gamma-brass In₄Ag₉ by r2SCAN => states at the Fermi level per eV per atom of its element (Ag 4d) 0.026, states at the Fermi level per eV per atom of its element (In 5s) 0.060, states at the Fermi level per eV per atom of its element (In 5p) 0.26
Ta₄Zr₃ [I4/mmm] by r2SCAN => states at the Fermi level per eV per atom of its element (Zr 4d) 1.07, states at the Fermi level per eV per atom of its element (Ta 5d) 0.89
AuCuPtMg [Pmmm] by r2SCAN => states at the Fermi level per eV per atom of its element (Pt 5d) 0.11, states at the Fermi level per eV per atom of its element (Cu 3d) 0.077, states at the Fermi level per eV per atom of its element (Au 5d) 0.038
CaSrN [R3m] by r2SCAN+rVV10 => states at the Fermi level per eV per atom of its element (Sr 4d) 0.27, states at the Fermi level per eV per atom of its element (Ca 3d) 0.16, states at the Fermi level per eV per atom of its element (N 2p) 0.10